| formula | space group | system | theory | remark | result |
|---|---|---|---|---|---|
| TaAt4 | C2/m, No. 12 | S(At) center (site 3 of 3), substituted fraction x = 1/24 | HSE06+D3(BJ) | - | theoretical widest DOS gap near the Fermi level EF 0.643 eV; theoretical HOMO-LUMO energy gap ΔEHL 0.000 eV |
| BaAu2GeTe4 | I222, No. 23 | Al(Ge) center, substituted fraction x = 1/4 | GGA-PBEsol | - | ΔE_sub -1.00 eV |
| MoNbSe4 | Pmma, No. 51 | - | HSE06+D3(BJ) | - | electronic density of states near the Fermi level (within about 0.4 eV) 0.356 states/eV per atom |
| V5Mo4(110) surface | I4/mmm, No. 139 | 19.3 Å thick film | r²SCAN | - | surface energy γ 2.85 J/m2 |
| BaZrNb2O8 | P-3m1, No. 164 | - | SevenNet-l3i5 (machine-learned potential) | - | atomic volume 19.0 Å³/atom |
| WCrMn4 | F-43m, No. 216 | Re(W) center, substituted fraction x = 1/4 | r²SCAN | - | electronic density of states near the Fermi level (within about 0.4 eV) 1.233 states/eV per atom |
| Ta5Rh | Cmmm, No. 65 | - | MS-PBEl | - | electronic density of states near the Fermi level (within about 0.2 eV) 0.705 states/eV per atom |
| Ga6NSb2PAs2 | Pm, No. 6 | - | SOGGA | doubtful: it includes the strain energy of another functional's geometry | energy relative to the composition-weighted average of Ga6NP3As2 and Ga6NSb3As2 in their Pm forms 31.02 meV/atom |
| LaPd4Sn2 | P42/mnm | (100) surface, 8.0 Å film | GGA-PBEsol | - | electronic density of states near the Fermi level (within about 0.2 eV) 0.515 states/eV per atom |
| orthorhombic YNiO3(001) surface | - | 7.7 Å thick film | r²SCAN | - | conduction band minimum below the vacuum level 5.76 eV |
| CaMgZn2Al | I-4m2, No. 119 | - | GGA-PBEsol | - | lowest q = 0 optical phonon frequency ν_opt (minus sign if imaginary) 105.8 1/cm |
| SrIn5 | P6/mmm | (10-10) surface, 17.9 Å film | DFT-LDA | doubtful: it includes the strain energy of another functional's geometry | surface energy γ 0.84 J/m2 |